Simulation summary

compound; symmetry; case; functional; integrated spin density summed over all B sites [electrons]; integrated spin density summed over all C sites [electrons]; integrated spin density summed over all N sites [electrons]
BN; F-43m; C on N's site next to C on N's site, charge +1, spin 1/2, about C2v symmetry; PBEsol on HSE06 geometries; 0.14; 0.20; 0.66